Calculated properties

Compound; Symmetry; Theory; Result
NbTaCa2N4; P2/m; r²SCAN; product of resistivity and electron mean free path along the least favourable axis 22.2 ×10⁻¹⁶ Ω m²
ReMgSr2O6; C2/m; r²SCAN; electronic DOS at the Fermi energy 0.35 per eV per atom
CoYLa2Ca; P4/mmm; r²SCAN; "width of the photon-energy range with hyperbolic dispersion 0.00 eV; ⟨ε2^inter⟩ (800–2500 nm) 37"
TaFeNiPt; Pmmm; r²SCAN; "reflectance dip wavelength 530 nm; reflectance at the local minimum of the reflection spectrum 56 %"